| Crystal | Symmetry | Case | Functional | Remark | Result |
|---|---|---|---|---|---|
| CoRuCu | I4mm | - | MACE-MPA-0 (machine-learned potential) | without LO-TO splitting | highest zone-center phonon 204 cm-1 |
| AlBN2 | Cm | - | rev-vdW-DF2 | - | lattice constant a 13.55 Å; lattice constant b 2.705 Å; lattice constant c 7.884 Å; density 2.693 g/cm³; mean distance to the nearest neighbour 1.574 Å; β of the conventional cell 122.6 ° |
| TiMoGeSi3 | C2 | - | RPBE | - | calculated band gap 0.00 eV |
| LuGaO3 | I4/mcm | - | PBE | - | volume 11.0 Å³/atom |
| Cu3TaAs2I2 | Cmm2 | - | PET-MAD-S 1.6 (machine-learned potential) | - | formation energy -0.15 eV/atom |
| Pb2ZrTiO6 | Amm2 | - | PBE | - | lattice constant a 4.026 Å; lattice constant b 8.028 Å; lattice constant c 8.881 Å; density 7.514 g/cm³; mean distance to the nearest neighbour 2.039 Å |
| WReSe4 | P21/m | under 6 GPa | PBE+D3(BJ) | - | longest distance from W to its first shell of neighbours 2.772 Å; change in volume -8.309 % |
| scheelite zirconium germanate | - | uniaxial strain ε = +0.75% along [001] | PBE | - | calculated band gap 3.87 eV |
| W9Zr | P-6m2 | - | PET-MAD-S 1.6 (machine-learned potential) | - | formation energy 0.60 eV/atom |
| AuTeI | P21/c | +1.5% biaxial strain in the (010) plane | SevenNet-l3i5+D3(BJ) (machine-learned potential) | doubtful: it relaxed to a cell whose proportions differ from the given one's by over 8% | energy relative to the unstrained cell 1.275 meV/atom; mean in-plane stress, positive in tension 0.443 GPa |
| Ag5CuSn2 | Pmm2 | - | PBE | without LO-TO splitting | highest zone-center phonon 153 cm-1 |
| KNiP3O9 | R3 | +1.5% biaxial strain in the (11-20) plane | PBE | - | magnetic moment 0.14 μB/atom |